Simulation summary

With PBE, we obtain for Ag3VO4 [C2/c] (remark: doubtful: it includes the strain energy of another functional's geometry) a formation energy of -1.12 eV/atom.
Calculations on CoAgCu [P21/m] with MACE-MPA-0 (machine-learned potential) (remark: without LO-TO splitting) yield a highest zone-center phonon frequency of 231 cm-1.